Q: What does DFT-PBEsol give for HfSiO4 (space group I41/amd) (+1.5% shear strain between [110] and [001])?
A: The lowest optical phonon at the zone centre (negative if imaginary) is 134.7 cm⁻¹, the mean electronic relative permittivity is 3.970 and the long-wavelength refractive index (mean over directions) is 1.992.
Experimentally, unstrained HfSiO4 (phase not stated) has an electronic permittivity of 3.8.

Task: estimate the DFT-r2SCAN result for LaCu2Si2 (space group I4/mmm).
Answer: lowest optical phonon at the zone centre (negative if imaginary) 92.99 cm⁻¹

Q: What does DFT (LDA) give for cubic F2Sr (-1% biaxial strain parallel to (110))?
A: The lowest optical phonon at the zone centre (negative if imaginary) is 239.1 cm⁻¹.

Q: What does MACE-MPA-0 (machine-learned potential) give for As4Be2SbTa (space group Pmm2, no. 25)?
A: The lowest optical phonon at the zone centre (negative if imaginary) is 49.48 cm⁻¹.

Task: estimate the DFT-PBE result for Ca2NH (space group P-3m1) (+4.5% shear strain between [11-20] and [1-100]) (remark: doubtful).
Answer: lowest optical phonon at the zone centre (negative if imaginary) 121.1 cm⁻¹

Task: estimate the PET-OMat-S (machine-learned potential) result for θ-NTa (space group P-6m2, no. 187).
Answer: lowest optical phonon at the zone centre (negative if imaginary) 499.1 cm⁻¹

Q: What does PET-OMat-S (machine-learned potential) give for Mg3O4Zn (space group Pm-3m, no. 221) (+1% biaxial strain parallel to (001))?
A: The lowest optical phonon at the zone centre (negative if imaginary) is 168.8 cm⁻¹.

Task: estimate the PET-OMat-S (machine-learned potential) result for Ir3O8Ta (space group Cmmm, no. 65).
Answer: lowest optical phonon at the zone centre (negative if imaginary) 118.7 cm⁻¹